First-principles data

[PBEsol] rhombohedral GaTa₂C in R3m, No. 160: single-crystal elastic constant C13 = 148.3 GPa, single-crystal elastic constant C33 = 337.2 GPa, single-crystal elastic constant C44 = 148.4 GPa, polycrystalline Poisson's ratio ν (Hill average) = 0.250, polycrystalline longitudinal sound velocity = 5.374 km/s, isotropic aggregate VS = 3.102 km/s
[r2SCAN] Ba2Ca4P2SbAs in I4mm: mass per unit volume = 3.074 g cm⁻³, mean nearest-neighbour (NN) spacing = 2.893 angstrom, cell parameter a = 7.261 angstrom, lattice parameter c = 14.21 angstrom, average distance between Sb and its 4 nearest neighbours = 3.263 angstrom, average distance between As and its 4 nearest neighbours = 3.032 angstrom
[PBEsol] Zr6Cr3Ir2Pt in Cmmm: D(E) averaged from about 0.4 eV below to about 0.4 eV above EF = 0.804 states/eV per atom, spin polarization ratio near the Fermi energy = -31.72 %, maximum spin magnetic moment on a single atom = 0.966 Bohr magnetons
[r2SCAN] C15 Ir₂Y in Fd3̄m, No. 227 (remark: without LO-TO splitting): highest Γ-point phonon frequency = 221 cm-1
[HSE06] tetragonal CrRbSe₂ in I4̄m2, No. 119: formation enthalpy = -0.8 eV/atom
[r2SCAN+D3(BJ)] trigonal W₄S₃Se₅ in P3m1, No. 156, -2.4% biaxial strain in the (0001) plane: (0001) out-of-plane strain = 0.960 %
[HSE03] cubic Si₄GeC₃ in P4̄3m, No. 215, +1.6% biaxial strain in the (001) plane: theoretical band gap = 0.0 eV
[HSE06] L12 Cu₃Pd in Pm3̄m, No. 221: theoretical band gap = 0.0 eV [observed: Cu3Pd (Fm-3m): band gap 0 eV (a metal, no gap)]